Computed values

According to r2SCAN+SOC, BaRhAg2 (R-3m) has a calculated band gap of 0.0 eV.